Calculated properties

Within r2SCAN, Ag5Ge (Cmmm) is found to have an Ag-4d N(EF) per eV per Ag atom of 0.052, a Ge-4s N(EF) per eV per Ge atom of 0.062 and a Ge-4p N(EF) per eV per Ge atom of 0.74.
Within r2SCAN, InTaS2 (P-6m2) is found to have an In-5s N(EF) per eV per In atom of 0.20, an In-5p N(EF) per eV per In atom of 0.17, a Ta-5d N(EF) per eV per Ta atom of 0.66 and a S-3p N(EF) per eV per S atom of 0.12.
Within r2SCAN, Ti6Sb2P (P-62m) is found to have a Ti-3d N(EF) per eV per Ti atom of 1.22, a Sb-5s N(EF) per eV per Sb atom of 0.011, a Sb-5p N(EF) per eV per Sb atom of 0.097 and a P-3p N(EF) per eV per P atom of 0.080.
HfMnSi (Pnma) was studied in r2SCAN, where its Hf-5d N(EF) per eV per Hf atom equals 0.30, its Mn-3d N(EF) per eV per Mn atom equals 0.32 and its Si-3p N(EF) per eV per Si atom equals 0.055.
SrRh3Cu2 (P6/mmm) was studied in r2SCAN, where its Sr-4d N(EF) per eV per Sr atom equals 0.13, its Rh-4d N(EF) per eV per Rh atom equals 0.85 and its Cu-3d N(EF) per eV per Cu atom equals 0.17.
Ti5AgSb3 (P6_3/mcm) was studied in r2SCAN, where its Ti-3d N(EF) per eV per Ti atom equals 0.90, its Ag-4d N(EF) per eV per Ag atom equals 0.066, its Sb-5s N(EF) per eV per Sb atom equals 0.009 and its Sb-5p N(EF) per eV per Sb atom equals 0.071.
Ba3Pd4Ag2 (C2/m) was studied in r2SCAN, where its Ba-5d N(EF) per eV per Ba atom equals 0.51, its Pd-4d N(EF) per eV per Pd atom equals 0.19 and its Ag-4d N(EF) per eV per Ag atom equals 0.049.
Within r2SCAN, SrNi4C2 (Cmmm) is found to have a Sr-4d N(EF) per eV per Sr atom of 0.14, a Ni-3d N(EF) per eV per Ni atom of 0.38 and a C-2p N(EF) per eV per C atom of 0.28.
CaNiGa5 (P4/mmm) was studied in r2SCAN, where its Ca-3d N(EF) per eV per Ca atom equals 0.24, its Ni-3d N(EF) per eV per Ni atom equals 0.33, its Ga-4s N(EF) per eV per Ga atom equals 0.062 and its Ga-4p N(EF) per eV per Ga atom equals 0.21.
HfRu3Al2 (P4/mmm) was studied in r2SCAN, where its Hf-5d N(EF) per eV per Hf atom equals 0.22, its Ru-4d N(EF) per eV per Ru atom equals 0.96 and its Al-3p N(EF) per eV per Al atom equals 0.20.
Within r2SCAN, NbW5 (Cmmm) is found to have a Nb-4d N(EF) per eV per Nb atom of 0.36 and a W-5d N(EF) per eV per W atom of 0.29.
La2Rh3CuP4 (P-4m2) was studied in r2SCAN, where its La-5d N(EF) per eV per La atom equals 0.44, its La-4f N(EF) per eV per La atom equals 0.090, its Rh-4d N(EF) per eV per Rh atom equals 0.48, its Cu-3d N(EF) per eV per Cu atom equals 0.14 and its P-3p N(EF) per eV per P atom equals 0.29.
Pd2ZrTe4 (Cmcm) was studied in r2SCAN, where its Pd-4d N(EF) per eV per Pd atom equals 0.18, its Zr-4d N(EF) per eV per Zr atom equals 0.39, its Te-5s N(EF) per eV per Te atom equals 0.017 and its Te-5p N(EF) per eV per Te atom equals 0.24.
CoRhAl2 (P4/mmm) was studied in r2SCAN, where its Co-3d N(EF) per eV per Co atom equals 0.33, its Rh-4d N(EF) per eV per Rh atom equals 0.26 and its Al-3p N(EF) per eV per Al atom equals 0.10.
Within r2SCAN, Sc8FeGa2 (C2/m) is found to have a Sc-3d N(EF) per eV per Sc atom of 0.71, a Fe-3d N(EF) per eV per Fe atom of 0.30, a Ga-4s N(EF) per eV per Ga atom of 0.010 and a Ga-4p N(EF) per eV per Ga atom of 0.14.
dichromium boride (Pnma) was studied in r2SCAN, where its Cr-3d N(EF) per eV per Cr atom equals 0.93 and its B-2p N(EF) per eV per B atom equals 0.10.
Within r2SCAN, TiFe2Pd8 (C2/m) is found to have a Ti-3d N(EF) per eV per Ti atom of 0.83, a Fe-3d N(EF) per eV per Fe atom of 0.73 and a Pd-4d N(EF) per eV per Pd atom of 0.26.
Ca3Au4Al4 (Immm) was studied in r2SCAN, where its Ca-3d N(EF) per eV per Ca atom equals 0.40, its Au-5d N(EF) per eV per Au atom equals 0.061 and its Al-3p N(EF) per eV per Al atom equals 0.41.
Within r2SCAN, KSrF4 (I4_1/amd) is found to have a Sr-4d N(EF) per eV per Sr atom of 0.011 and a F-2p N(EF) per eV per F atom of 0.32.
Within r2SCAN, Na3NpV2Se6 (C2/m) is found to have a Np-6d N(EF) per eV per Np atom of 0.085, a Np-5f N(EF) per eV per Np atom of 0.62, a V-3d N(EF) per eV per V atom of 3.22 and a Se-4p N(EF) per eV per Se atom of 0.12.
Within r2SCAN, Ag4TeS4 (I4/m) is found to have an Ag-4d N(EF) per eV per Ag atom of 0.28, a Te-5s N(EF) per eV per Te atom of 0.21, a Te-5p N(EF) per eV per Te atom of 0.34 and a S-3p N(EF) per eV per S atom of 0.78.
Within r2SCAN+rVV10, LaCrC (P4/nmm) is found to have a La-5d N(EF) per eV per La atom of 0.88, a La-4f N(EF) per eV per La atom of 0.11, a Cr-3d N(EF) per eV per Cr atom of 0.77 and a C-2p N(EF) per eV per C atom of 0.12.
Within r2SCAN, Nb3Ru (Cmcm) is found to have a Nb-4d N(EF) per eV per Nb atom of 0.53 and a Ru-4d N(EF) per eV per Ru atom of 0.44.
SrNiSi (Pnma) was studied in r2SCAN, where its Sr-4d N(EF) per eV per Sr atom equals 0.34, its Ni-3d N(EF) per eV per Ni atom equals 0.56 and its Si-3p N(EF) per eV per Si atom equals 0.52.